{"formula": "Cd(CH₄N₂S)₂(SCN)₂·2H₂O", "sg": "#2", "case": "indium replacing cadmium", "xc": "r²SCAN+rVV10 with HSE06 band edges", "transition level above valence band (+1/0) [eV]": 2.76, "transition level below conduction band (+1/0) [eV]": 1.97, "transition level above valence band (0/-1) [eV]": 2.91, "transition level below conduction band (0/-1) [eV]": 1.82}
{"formula": "OSeTh", "sg": "#129", "case": "nitrogen replacing selenium", "xc": "r²SCAN with HSE06 band edges", "transition level above valence band (+1/0) [eV]": 0.28, "transition level below conduction band (+1/0) [eV]": 1.33, "transition level above valence band (0/-1) [eV]": 0.42, "transition level below conduction band (0/-1) [eV]": 1.19}
{"formula": "leiteite (As₂O₄Zn)", "case": "oxygen interstitial", "xc": "r²SCAN+rVV10 with HSE06 band edges", "remark": "further charges may be stable", "transition level above valence band (0/-2) [eV]": 3.45, "transition level below conduction band (0/-2) [eV]": 1.40}
{"formula": "AgBaFTe", "sg": "#129", "case": "dysprosium replacing silver", "xc": "HSE", "remark": "4f levels left out", "transition level above valence band (+2/+1) [eV]": 1.70, "transition level below conduction band (+2/+1) [eV]": 0.82, "transition level above valence band (+1/0) [eV]": 1.86, "transition level below conduction band (+1/0) [eV]": 0.66, "transition level above valence band (0/-1) [eV]": 2.26, "transition level below conduction band (0/-1) [eV]": 0.26}